At the LDA level, Zr2CoIr3In2 (space group C222) (+3% biaxial strain in the (010) plane) shows a density of states within about 0.2 eV of the Fermi energy of 0.500 states/eV per atom, a spin polarization P close to the Fermi level of 10.77 % and a largest atomic spin magnetic moment of 0.482 μB. According to WC, trigonal molybdenum tantalum niobium carbide (MoTa<sub>3</sub>Nb<sub>2</sub>C<sub>3</sub>) (space group P3m1) (remark: doubtful) has a density of states within about 0.2 eV of the Fermi energy of 0.357 states/eV per atom.